Simulation summary

At the PET-OMat-S (machine-learned potential) level, trigonal TlCaSbCl6 (space group P312) shows a B_0 of 14 GPa.
At the vdW-DF2 level, rhombohedral Zn3InGaSe6 (space group R3) shows a conduction-band effective mass of 0.12 m0.
At the HSE06 level, monoclinic ordered Mg0.5Hg0.5S (space group Cm) (under biaxial strain of -1% in the (001) plane) shows a calculated electronic band gap of 2.08 eV.
According to r2SCAN, monoclinic Ni3CuSn3 (space group Cm) has a lattice constant a of 12.10 angstrom, a unit-cell parameter b of 4.071 angstrom, a unit cell dimension c of 4.937 angstrom, a calculated density of 8.668 g/cc, a mean nearest-neighbour (NN) spacing of 2.476 angstrom and a ∠(a, c) of the conventional cell of 110.1 deg.
At the r2SCAN level, tetragonal ordered NbVSi2As1.5P0.5 (space group I4mm) shows a density of states within about 0.4 eV of the Fermi energy of 0.240 states/eV per atom, a G_VRH of 105.3 GPa, a Young's modulus E in the Hill approximation of 259.6 GPa, an elastic stiffness constant C11 of 352.5 GPa, an elastic stiffness constant C12 of 49.96 GPa and an elastic stiffness constant C13 of 75.88 GPa.
According to r2SCAN, hexagonal La2PdAs2 (space group P63/mmc) (at a pressure of 1.5 GPa) has an average volume per atom of 25.0 Å3/atom.
At the HSE06+D3 level, C12H12N2Te2 (space group P-1) (at 6 GPa) shows a conduction-band effective mass of 0.70 m0.
At the PET-OMat-S (machine-learned potential) level, monoclinic Ni3Ag2Cu2 (space group C2/m) shows a B_0 of 145 GPa.
According to PBEsol+DMFT, monoclinic RuCo2Pt4Ni (space group P2/m) has a maximum PM-phase persistent d-shell moment of 1.236 μB, a largest instantaneous d-shell moment m_inst of 1.783 μB and a mass enhancement m*/m of 2.232.
At the mBEEF level, trigonal TiPd2O6 (space group P-31m) shows an E_f of -1.44 eV per atom.
According to PET-MAD-S 1.6 (machine-learned potential), rhombohedral CaAl2 (space group R-3m) (remark: doubtful: it relaxed to a cell whose proportions differ from the given one's by over 8%; without LO-TO splitting) has a highest Γ-point phonon frequency of 303 1/cm.
At the PET-OMat-S (machine-learned potential) level, tetragonal Ta2FeSi2 (space group P4/mbm) shows an average volume per atom of 14.3 Å3/atom.
According to r2SCAN, rhombohedral Lu4AuCu2Ga (space group R-3m) has a density of states within about 0.2 eV of the Fermi energy of 0.551 states/eV per atom, a G_VRH of 40.53 GPa, a Young's modulus E in the Hill approximation of 105.6 GPa, an elastic stiffness constant C11 of 148.5 GPa, an elastic stiffness constant C12 of 62.86 GPa and an elastic stiffness constant C13 of 56.55 GPa.
According to PET-MAD-S 1.6 (machine-learned potential), hexagonal ZrPo (space group P63/mmc) has a lowest zone-centre optic mode frequency (negative when imaginary) of 96.53 1/cm.
At the PBEsol level, monoclinic Fe2CoMn3 (space group P2/m) (under biaxial strain of -1% in the (010) plane) shows a calculated electronic band gap of 0.00 eV.
According to optB88-vdW, monoclinic Rb4IrS4 (space group C2/m) (remark: not the ground state) has a net magnetization of 0.33 Bohr magnetons per atom.
According to PBEsol, CsMg2Cd2As3 (space group P-4m2) has a B_0 of 30 GPa.
At the BEEF-vdW level, orthorhombic Co4Ni (space group Immm) (ε_biax = +1.6% in the (100) plane, all other strains zero) shows a density of states within about 0.2 eV of the Fermi energy of 1.198 states/eV per atom, a spin polarization near E_F of -76.11 %, a maximum local spin moment of 1.751 μB, an E_strain of 7.559 meV per atom and a mean biaxial stress (tension positive) of 6.824 GPa.
At the ωB97X level, PbVO3 (space group P21/m) (spins ferromagnetic) shows a calculated electronic band gap of 7.99 eV.
According to SCAN+rVV10, rhombohedral SnWS3Se (space group R3m) (remark: doubtful: it includes the strain energy of another functional's geometry) has an E_f of -0.37 eV per atom.
According to HSE06, monoclinic LuBiO4 (space group P21/c) has a calculated electronic band gap of 2.37 eV.
According to LDA, orthorhombic PbSiC2 (space group Pmm2) (at a pressure of 1 GPa) has a density of states within about 0.2 eV of the Fermi energy of 0.326 states/eV per atom.
According to rev-vdW-DF2, monoclinic SnPt3S8 (space group C2/m) (remark: doubtful: the reference from which the result counts may be unsound) has an E_f of -0.51 eV per atom.
At the B3PW91 level, monoclinic GeAsS3 (space group C2/m) shows a calculated electronic band gap of 2.64 eV.